DFT-r2SCAN predicts that the (010) face of monoclinic ordered AlP0.25As0.5Sb0.25 (Cm) (10.2 Å thick film) has a calculated lowest direct bandgap of 1.138 eV.
vdW-DF gives the (001) face of periclase (MgO) (4.3 Å thick film) a calculated lowest direct bandgap of 3.495 eV. In the lab, bulk MgO (rock-salt, Fm-3m) shows a band gap of 7.8 eV (approximate).
DFT-r2SCAN gives Zr incorporated on the Y sublattice (Zr_Y) (6-fold site) in hexagonal As2 S3 Y4 (P-6m2) (site fraction 1/12) a calculated gap between the highest occupied and lowest unoccupied levels of 0.000 eV.
DFT-PBE predicts that the (111) face of γ′-WCo3 (4.1 Å thick film) has a γ_surf of 2.49 J/m².
DFT-HSE06 gives the (11-20) face of rhombohedral ordered In0.5Al0.5P0.5As0.5 (R3m) (8.1 Å thick film) a conduction band minimum below the vacuum level of 3.82 eV.
DFT-PBEsol gives the (11-20) face of trigonal C3 Ta1 Ti1 W1 (P3m1) (9.2 Å thick film) a γ_surf of 3.32 J/m².
PBEsol+D3(BJ)-ATM+SOC gives an isolated sheet of rhombohedral WS2 (1-layer) an electron effective mass of 0.59 m₀.
DFT-PBEsol gives the (010) face of orthorhombic Ag1 Al1 Cu1 (Imm2) (4.8 Å thick film) a N(E) within ~0.2 eV of EF of 0.401 states/eV per atom.